First-principles data

With GW (G0W0@PBEsol), we obtain for orthorhombic Sr2Ta2O7 (Cmcm, No. 63) (+2.25% shear strain between [100] and [001]) a calculated smallest direct gap of 4.658 eV. Experiment gives unstrained Sr2Ta2O7 (Cmcm) a band gap of 4.5 eV.